First-principles data

formula	space group	method	partial DOS of Ta 5d states at EF per eV and Ta atom	partial DOS of Nb 4d states at EF per eV and Nb atom	partial DOS of Pd 4d states at EF per eV and Pd atom
tetragonal TaNbPd	I4mm	DFT (r2SCAN)	1.01	0.98	0.17